Within PET-OMat-S (machine-learned potential), MnPd₁₁ (Immm) (remark: not the ground state) is found to have a bulk modulus of 137 GPa.
Within PBEsol, Lu₂S₂Te (P3̄m1) is found to have a bulk modulus of 70 GPa.
MnNi₂Co (I4/mmm) was studied in SevenNet-l3i5 (machine-learned potential), where its bulk modulus equals 180 GPa.
Within SevenNet-l3i5 (machine-learned potential), MnIn₂Al₆ (P6̄2c) is found to have a bulk modulus of 50 GPa.